Calculated properties

## a-In–Ga–Zn–O with cation ratio In:Ga:Zn = 1:3:2, Ga atom (bonded to 4 O; 3.96 Å from the defect) at an O vacancy holding one H (charge +1; as H on metal; the missing O was bonded to 2 Ga and 1 Zn; nearest metals Ga at 1.8 Å, Zn at 2.0 Å, Ga at 2.8 Å, Zn at 3.3 Å and Ga at 3.5 Å)
HSE06 on r²SCAN geometries results
remark: such values missed their lab check; a learned potential made the glass; includes a lasting rearrangement of the glass
quadrupole coupling C_Q of ⁷¹Ga: 16.9 MHz

## amorphous InGaO_x (In/Ga = 3/1), Ga atom (bonded to 5 O; to 6 O without the defect; 2.16 Å from the defect) at an O vacancy holding two H (charge 0; as two H on metals; the missing O was bonded to 3 In and 1 Ga; nearest metals In at 2.1 Å, Ga at 2.2 Å, In at 2.3 Å, In at 2.4 Å and In at 3.3 Å)
r²SCAN results
remark: such values missed their lab check; a learned potential made the glass
quadrupole coupling C_Q of ⁷¹Ga: -16.5 MHz
field-gradient asymmetry η: 0.79

## amorphous InGaO_x (In/Ga = 1/5), Ga atom (bonded to 4 O; 3.38 Å from the defect) at an O vacancy (charge 0; the missing O was bonded to 1 In and 2 Ga; nearest metals Ga at 1.5 Å, In at 1.8 Å, Ga at 2.3 Å, Ga at 3.2 Å and Ga at 3.4 Å)
r²SCAN results
remark: such values missed their lab check; a learned potential made the glass
quadrupole coupling C_Q of ⁷¹Ga: 12.1 MHz
field-gradient asymmetry η: 0.67

## amorphous GaZnO_x (Ga/Zn = 1/5), Ga atom (bonded to 4 O; 3.60 Å from the defect) at an O vacancy with one H 2.3 Å away (charge -1; as H on metal; the missing O was bonded to 2 Ga and 1 Zn; the metals nearest to the vacant site are Ga at 1.6 Å, Ga at 1.8 Å, Zn at 2.5 Å, Zn at 2.9 Å and Zn at 3.3 Å)
r²SCAN results
remark: such values missed their lab check; a learned potential made the glass; metals trap two of the electrons, and in HSE06 such forms are almost never as stable as charge +1
quadrupole coupling C_Q of ⁷¹Ga: -15.4 MHz
field-gradient asymmetry η: 0.45

## amorphous In-Ga-Zn oxide (In:Ga:Zn = 3:2:1), Ga atom (bonded to 5 O; 3.22 Å from the defect) at an O vacancy holding one H (charge -1; as H on metal; the missing O was bonded to 1 In, 1 Ga and 2 Zn; nearest metals Ga at 1.8 Å, Zn at 2.1 Å, In at 2.4 Å, Zn at 2.7 Å and Ga at 3.2 Å)
HSE06 on r²SCAN geometries results
remark: such values missed their lab check; a learned potential made the glass; it may ionize in a larger cell; metals trap two of the electrons, and in HSE06 such forms are almost never as stable as charge +1; the sign means little, as η is near 1
quadrupole coupling C_Q of ⁷¹Ga: -7.9 MHz

## amorphous GaZnO_x (Ga/Zn = 5/1), Ga atom (bonded to 4 O; 2.98 Å from the defect) at interstitial H (charge -1; as H on metal; nearest metals Zn at 1.6 Å, Ga at 1.7 Å, Ga at 3.0 Å, Ga at 3.1 Å and Ga at 3.6 Å)
LAK on r²SCAN geometries results
remark: such values missed their lab check; a learned potential made the glass; usually not the lowest form at this charge; the sign means little, as η is near 1
quadrupole coupling C_Q of ⁷¹Ga: -19.0 MHz

## a-Ga$_{2}$O$_{3}$, Ga atom (bonded to 4 O; 2.49 Å from the defect) at an O vacancy (charge +2; the missing O was bonded to 3 Ga; nearest metals Ga at 1.8 Å, Ga at 2.5 Å, Ga at 2.5 Å, Ga at 2.5 Å and Ga at 3.1 Å)
LAK on r²SCAN geometries results
remark: such values missed their lab check; a learned potential made the glass; includes a lasting rearrangement of the glass
quadrupole coupling C_Q of ⁷¹Ga: -13.7 MHz

## amorphous In-Ga oxide (In:Ga = 1:2), Ga atom (bonded to 6 O; 3.94 Å from the defect) at interstitial H (charge +1; as a hydroxyl; nearest metals Ga at 2.6 Å, Ga at 2.6 Å, Ga at 2.7 Å, Ga at 3.1 Å and In at 3.3 Å)
HSE06 on r²SCAN geometries results
remark: such values missed their lab check; a learned potential made the glass; includes a lasting rearrangement of the glass
quadrupole coupling C_Q of ⁷¹Ga: 8.5 MHz